Computed values

[DFT-PBEsol] trigonal CrPtTe4 (space group P-3m1), (10-10) slab, 6.9 Å slab: density of states within about 0.2 eV of the Fermi level = 0.546 states/eV per atom, spin polarisation near the Fermi level = 5.87 %, largest spin moment on one atom = 2.689 μB